DFT results

At the r2SCAN level, Pt1 Sn1 Te4 (P2/m) shows a mean distance from the Te site to its 3 nearest neighbours of 2.903 Å.
At the PBE0 level, cubic BaCl2 (Fm-3m) shows a theoretical band gap of 7.53 eV.
According to PBEsol, Cd1 Hg4 S4 Se1 (R3m) (remark: without LO-TO splitting) has a highest zone-center phonon frequency of 283 cm-1.
At the r2SCAN level, Mo1 Rh1 Ta2 (P4/mmm) shows a density of 14.31 g/cm³, a mean distance to the nearest neighbour of 2.757 Å, a lattice constant a of 3.218 Å, a lattice constant c of 6.283 Å and a mean distance from the Rh site to its 8 nearest neighbours of 2.780 Å.